With PBEsol, we obtain for a neutral bismuth vacancy (V_{Bi}) (site 1 of 2) in rhombohedral PbBi2TiO6 [R3] (supercell of 30 atoms) a mean outward shift of the defect site's first shell of neighbours of 0.303 Å and a largest shift of a host atom of 0.890 Å.

With PBE, we obtain for a neutral strontium vacancy (V_{Sr}) (12-fold site) in tetragonal Ba3Sr3GaBiO2 [P-4m2] (supercell of 30 atoms) a mean outward shift of the defect site's first shell of neighbours of 0.276 Å and a largest shift of a host atom of 0.526 Å.

Calculations on a neutral gallium vacancy (V_{Ga}) (site 1 of 3) in trigonal Ga3Al3N5P [P3m1] (supercell of 36 atoms) with r2SCAN yield a mean outward shift of the defect site's first shell of neighbours of 0.333 Å and a largest shift of a host atom of 0.383 Å.

With PBE, we obtain for a neutral aluminum vacancy (V_{Al}) (next to 3 As and 1 Sb) in trigonal Al2AsSb [P3m1] (supercell of 36 atoms) a mean outward shift of the defect site's first shell of neighbours of -0.159 Å and a largest shift of a host atom of 0.430 Å.

Calculations on a neutral copper vacancy (V_{Cu}) in monoclinic Na2Cu2TeO6 [C2/m] (supercell of 33 atoms) with r2SCAN yield a mean outward shift of the defect site's first shell of neighbours of 0.233 Å and a largest shift of a host atom of 0.352 Å.

Calculations on a neutral sulfur vacancy (V_{S}) (site 5 of 6) in monoclinic TaMo3S6Se2 [Pm] (supercell of 24 atoms) with PBE+D3(BJ) yield a mean outward shift of the defect site's first shell of neighbours of -0.017 Å and a largest shift of a host atom of 0.062 Å.

Calculations on a neutral sulfur vacancy (V_{S}) in rhombohedral LiYS2 [R-3m] (supercell of 28 atoms) with PBE yield a mean outward shift of the defect site's first shell of neighbours of 0.057 Å and a largest shift of a host atom of 0.137 Å.

With r²SCAN+D3(BJ), we obtain for a neutral tin vacancy (V_{Sn}) (next to 3 S and 3 Se) in trigonal Sn3GeS4Se4 [P-3m1] (supercell of 36 atoms) a mean outward shift of the defect site's first shell of neighbours of -0.215 Å and a largest shift of a host atom of 2.797 Å.

Calculations on a neutral aluminum-on-copper antisite defect (Al_{Cu}) in tetragonal PtNiCuAl3 [P4mm] (supercell of 24 atoms) with r2SCAN (remark: doubtful: a label or description may not fit the structure that was computed) yield a mean outward shift of the defect site's first shell of neighbours of 0.016 Å.

Calculations on a neutral niobium vacancy (V_{Nb}) in rhombohedral Nb2CN [R-3m] (supercell of 28 atoms) with LDA yield a mean outward shift of the defect site's first shell of neighbours of 0.044 Å and a largest shift of a host atom of 0.143 Å.

Calculations on a neutral nitrogen vacancy (V_{N}) (next to 4 Al and 2 Sc) in monoclinic Sc4InAl3N8 [C2/m] (supercell of 48 atoms) with PBE yield a mean outward shift of the defect site's first shell of neighbours of 0.079 Å and a largest shift of a host atom of 0.102 Å.

Calculations on a neutral germanium-on-carbon antisite defect (Ge_{C}) (site 3 of 3) in orthorhombic Si6C5Ge [Pmm2] (supercell of 48 atoms) with r2SCAN yield a mean outward shift of the defect site's first shell of neighbours of 0.283 Å and a largest shift of a host atom of 0.290 Å.